First-principles data

HSE06 predicts that Al_{Hf} in monoclinic hafnium(IV) oxide (P21/c) (spin magnetic moments of 1 and 0 μB in charge states 0 and -1, respectively) (remark: the same atoms are lower as another defect; such energies were too low in their lab check) has a vertical photoluminescence energy for electron capture at charge 0 of 3.44 eV.